DFT results

TASK on r2SCAN geometries run on Zn₂SnO₄ (P₄₁₂₂) with 12.5% Ta substitution for Sn (1.5×10²¹ cm⁻³), periodic neutral impurities, r2SCAN lattice of the undoped host, spin-orbit coupling neglected (remark: not checked against measurements) finished: shift on doping of the lowest level into which the valence band edge splits = -0.210 eV, spectral weight of the lowest level into which the valence band edge splits = 9 %, shift on doping of the second-lowest level into which the valence band edge splits = -0.079 eV, spectral weight of the second-lowest level into which the valence band edge splits = 55 %, shift on doping of the third-lowest level into which the valence band edge splits = 0.015 eV, spectral weight of the third-lowest level into which the valence band edge splits = 26 %
LAK on r2SCAN geometries run on heavily doped AlP (F-43m) with 1.56% substitution of Al by Cd ([Cd] = 3.8×10²⁰ cm⁻³), periodic neutral impurities, r2SCAN lattice of the undoped host, spin-orbit coupling neglected (remark: not checked against measurements; its carriers are neither clearly free nor bound; the valence band edge is ill-defined) finished: shift on doping of the lowest level into which the valence band edge splits (minority spin) = -0.145 eV, spectral weight of the lowest level into which the valence band edge splits (minority spin) = 44 %, shift on doping of the second-lowest level into which the valence band edge splits (minority spin) = 0.176 eV, spectral weight of the second-lowest level into which the valence band edge splits (minority spin) = 54 %
HSE06 on r2SCAN geometries run on heavily doped BP (F-43m) with 1.56% substitution of P by Ge ([Ge] = 6.7×10²⁰ cm⁻³), periodic neutral impurities, r2SCAN lattice of the undoped host, spin-orbit coupling neglected (remark: not checked against measurements) finished: shift on doping of the lowest level into which the valence band edge splits = -0.657 eV, spectral weight of the lowest level into which the valence band edge splits = 10 %, shift on doping of the second-lowest level into which the valence band edge splits = 0.167 eV, spectral weight of the second-lowest level into which the valence band edge splits = 89 %
LAK on r2SCAN geometries run on AlN:Se (P6₃mc) with [Se] = 6.7×10²⁰ cm⁻³ (1.39% of N sites), neutral dopants repeated periodically, r2SCAN lattice constants of the undoped host, site symmetry m (Cs), SOC neglected (remark: not checked against measurements) finished: shift on doping of the lowest level into which the valence band edge splits (majority spin) = -0.331 eV, spectral weight of the lowest level into which the valence band edge splits (majority spin) = 8 %, shift on doping of the second-lowest level into which the valence band edge splits (majority spin) = 0.019 eV, spectral weight of the second-lowest level into which the valence band edge splits (majority spin) = 79 %, shift on doping of the third-lowest level into which the valence band edge splits (majority spin) = 0.065 eV, spectral weight of the third-lowest level into which the valence band edge splits (majority spin) = 10 %